DFT results

compound & space group & system & method & result & observed \\
\hline
HgCs4S2 & #166 & - & r2SCAN+rVV10 & theoretical density 4.79 g/cc; E_coh per atom 2.48 eV per atom & - \\
SnZn4O5 & #6 & - & r2SCAN+rVV10 & theoretical density 6.14 g/cc; energy relative to competing phases 33 meV/atom; E_coh per atom 4.04 eV per atom; electronic density of states at the Fermi level N(EF) 0.04 per eV per atom & - \\
Na2CoAlO4 & P2/m & - & r²SCAN & theoretical density 4.36 g/cc; energy relative to competing phases 15 meV/atom; E_coh per atom 4.91 eV per atom & - \\
Au2CoTe5 & #164 & - & r2SCAN+rVV10 & theoretical density 9.22 g/cc; energy relative to competing phases 78 meV/atom; E_coh per atom 3.18 eV per atom; electronic density of states at the Fermi level N(EF) 0.45 per eV per atom & - \\
GaAu3O4 & #65 & - & r²SCAN & theoretical density 11.33 g/cc; energy relative to competing phases 83 meV/atom; E_coh per atom 3.70 eV per atom & - \\
GaAuBaO4 & #52 & - & r²SCAN & theoretical density 7.45 g/cc; E_coh per atom 4.53 eV per atom & - \\
Ni9CuO10 & #2 & - & HSE06 & theoretical density 6.83 g/cc; energy relative to competing phases 21 meV/atom & - \\
Ru2P & Fm-3m & - & r²SCAN & theoretical density 9.25 g/cc; energy relative to competing phases 102 meV/atom; E_coh per atom 5.69 eV per atom; electronic density of states at the Fermi level N(EF) 1.20 per eV per atom & Ru2P (Pnma): density 9.855 g/cm³ (x-ray) \\
TiZnSb2O6 & #14 & - & r2SCAN+rVV10 & theoretical density 4.55 g/cc; energy relative to competing phases 79 meV/atom; E_coh per atom 4.93 eV per atom & - \\
Sn4SiO10 & #4 & - & r2SCAN+rVV10 & theoretical density 6.22 g/cc; E_coh per atom 5.27 eV per atom & - \\
Mg19P2N10Te & #194 & - & r²SCAN & theoretical density 2.88 g/cc; energy relative to competing phases 72 meV/atom; E_coh per atom 3.64 eV per atom & - \\
AlGa2B3 & #194 & - & r²SCAN & theoretical density 4.77 g/cc; energy relative to competing phases 404 meV/atom; E_coh per atom 4.27 eV per atom; electronic density of states at the Fermi level N(EF) 0.27 per eV per atom & - \\
RuCaSb2Te6 & #26 & - & r²SCAN & theoretical density 6.22 g/cc; energy relative to competing phases 86 meV/atom; E_coh per atom 3.19 eV per atom; electronic density of states at the Fermi level N(EF) 0.05 per eV per atom & - \\
HfAl2CaO6 & #26 & - & r²SCAN & theoretical density 6.24 g/cc; energy relative to competing phases 51 meV/atom; E_coh per atom 6.71 eV per atom & - \\
KFeO2 & Pna21 & - & r2SCAN+U & theoretical density 3.20 g/cc; energy relative to competing phases 86 meV/atom & - \\
ZrCuSbO5 & #160 & - & r2SCAN+rVV10 & theoretical density 6.46 g/cc; energy relative to competing phases 351 meV/atom; E_coh per atom 5.27 eV per atom; electronic density of states at the Fermi level N(EF) 0.16 per eV per atom & - \\
PtP2 (platinum diphosphide) & #15 & - & r2SCAN+rVV10 & theoretical density 8.51 g/cc; E_coh per atom 5.07 eV per atom & PtP2 (Pa-3): density 9.01 g/cm³ (298 K) \\
HfSbPS6 & #14 & - & r2SCAN+rVV10 & theoretical density 3.98 g/cc; energy relative to competing phases 48 meV/atom; E_coh per atom 4.26 eV per atom & - \\
HfY2O5 & #2 & - & r²SCAN & theoretical density 6.53 g/cc; E_coh per atom 7.40 eV per atom & - \\
AuGeP & #9 & - & r2SCAN+rVV10 & theoretical density 8.45 g/cc; E_coh per atom 3.97 eV per atom & - \\
BiAsS3 & P21/c & - & r2SCAN+rVV10 & theoretical density 5.01 g/cc; energy relative to competing phases 71 meV/atom; E_coh per atom 3.21 eV per atom & - \\
YC3N5 & #62 & - & r2SCAN+rVV10 & theoretical density 2.96 g/cc; energy relative to competing phases 180 meV/atom; E_coh per atom 6.14 eV per atom & - \\
Sn2Ge & #160 & - & r²SCAN & theoretical density 5.55 g/cc; energy relative to competing phases 30 meV/atom; E_coh per atom 3.44 eV per atom; electronic density of states at the Fermi level N(EF) 0.02 per eV per atom & - \\
HfTa2W4 & R-3m & no spin & r²SCAN & theoretical density 17.73 g/cc; E_coh per atom 7.76 eV per atom; electronic density of states at the Fermi level N(EF) 0.79 per eV per atom & - \\
Cu3P2 (copper(II) phosphide) & #14 & non-spin-polarized & r2SCAN+rVV10 & theoretical density 6.21 g/cc; E_coh per atom 3.87 eV per atom; electronic density of states at the Fermi level N(EF) 0.114 per eV per atom & - \\
SnMn2Ge & #63 & - & r²SCAN & theoretical density 6.57 g/cc; energy relative to competing phases 221 meV/atom; E_coh per atom 3.32 eV per atom; electronic density of states at the Fermi level N(EF) 0.45 per eV per atom & - \\
TiNiC12F6 & #147 & - & r2SCAN+rVV10 & theoretical density 3.02 g/cc; energy relative to competing phases 40 meV/atom; E_coh per atom 6.61 eV per atom; electronic density of states at the Fermi level N(EF) 0.09 per eV per atom & - \\
BeNi4SrSi3 & #63 & - & r²SCAN & theoretical density 5.55 g/cc; energy relative to competing phases 18 meV/atom; E_coh per atom 4.78 eV per atom; electronic density of states at the Fermi level N(EF) 0.54 per eV per atom & - \\
SnIn2Ba2N4 & #2 & - & r²SCAN & theoretical density 5.30 g/cc; energy relative to competing phases 79 meV/atom; E_coh per atom 3.89 eV per atom; electronic density of states at the Fermi level N(EF) 0.36 per eV per atom & - \\
V4Pd & I4/m & - & r2SCAN+rVV10 & theoretical density 7.70 g/cc; energy relative to competing phases 15 meV/atom; E_coh per atom 4.96 eV per atom; electronic density of states at the Fermi level N(EF) 1.00 per eV per atom & - \\
ZrO(NO3)2 (zirconyl nitrate) & #60 & - & r2SCAN+rVV10 & theoretical density 3.30 g/cc; energy relative to competing phases 67 meV/atom; E_coh per atom 4.80 eV per atom & - \\
Y2Si5 & #59 & - & r²SCAN & theoretical density 3.86 g/cc; energy relative to competing phases 139 meV/atom; E_coh per atom 4.92 eV per atom; electronic density of states at the Fermi level N(EF) 0.35 per eV per atom & - \\